SevenNet-l3i5 (machine-learned potential) predicts that BaPbBr [R-3m] has an E_f of -1.36 eV/atom.
GGA-PBEsol gives triclinic LiCuGeSe3 [No. 1] (superlattice period 1 + 1) an E_f of -0.48 eV/atom.
r2SCAN+rVV10 predicts that rhombohedral Zr2V3W [No. 166] has an E_f of -0.01 eV/atom.
PET-OMAD-S (machine-learned potential) gives trigonal BaPb2 [No. 164] an E_f of -0.47 eV/atom.
r²SCAN predicts that Ca2LiCdGa6 [P-4m2] (2 + 2 superlattice) has an E_f of -0.43 eV/atom.
HSE predicts that Pd2AlSn [P21/c] (2 + 2 superlattice) has an E_f of -0.80 eV/atom.
LAK predicts that hexagonal ordered Ta0.5Nb0.5Ir3 [No. 187] (superlattice period 1 + 1) (remark: doubtful: it includes the strain energy of another functional's geometry) has an E_f of -0.73 eV/atom.
GGA-PBEsol gives rhombohedral Ba4Pt2CuAu [No. 160] (superlattice period 2 + 2) an E_f of -0.49 eV/atom.
SOGGA predicts that tetragonal TaVIr2 [No. 123] (superlattice period 2 + 2) has an E_f of -0.53 eV/atom.
r2SCAN-L predicts that orthorhombic YS2 [No. 71] (remark: doubtful: it includes the strain energy of another functional's geometry) has an E_f of -1.94 eV/atom.
HSE predicts that tetragonal RbTlK2Cd2O4 [No. 99] (superlattice period 1 + 1) has an E_f of -0.90 eV/atom.
HSE gives rhombohedral Ca2Cu3Ga [No. 166] (remark: doubtful: it includes the strain energy of another functional's geometry) an E_f of -0.18 eV/atom.
RPA@r2SCAN gives cubic Sr2Rh [No. 225] an E_f of -0.08 eV/atom.
r²SCAN gives tetragonal MoWB [No. 127] (superlattice period 1 + 1) an E_f of -0.30 eV/atom.
r2SCAN-L gives rhombohedral CaHfSb2 [No. 166] (remark: doubtful: it includes the strain energy of another functional's geometry) an E_f of -0.86 eV/atom.
PET-MAD-S 1.6 (machine-learned potential) predicts that monoclinic MgHfZr [No. 10] (superlattice period 1 + 1) has an E_f of 0.06 eV/atom.
GGA-PBEsol gives LaZnSi [I41md] an E_f of -0.65 eV/atom.
GGA-PBEsol gives trigonal YLuTa2N4 [No. 164] (superlattice period 1 + 1) an E_f of -1.69 eV/atom.
mBEEF predicts that Pt2Mo-type VNi2 [No. 71] has an E_f of -0.26 eV/atom.
GGA-PBEsol predicts that cubic K2FeRuO6 [No. 225] (superlattice period 1 + 1) (remark: doubtful) has an E_f of -1.27 eV/atom.
HSE06+D3(BJ) predicts that BiSeCl [P63mc] has an E_f of -0.71 eV/atom.
PET-MAD-S 1.6 (machine-learned potential) gives tetragonal Zr3Cu2In [No. 123] an E_f of -0.19 eV/atom.
r²SCAN predicts that hexagonal CaFe2Ni3 [No. 191] has an E_f of -0.07 eV/atom.
MS0 gives monoclinic In3GaTeSeS2 [No. 6] (superlattice period 1 + 1) (remark: doubtful: it includes the strain energy of another functional's geometry) an E_f of -0.42 eV/atom.